r2SCAN+rVV10 predicts that Tl₂Ag₃InTe₄ in P3̄m1 has an E_f of -0.25 eV atom⁻¹.

r2SCAN predicts that Cd₂SiS₄ in I4̄ has an E_f of -0.78 eV atom⁻¹.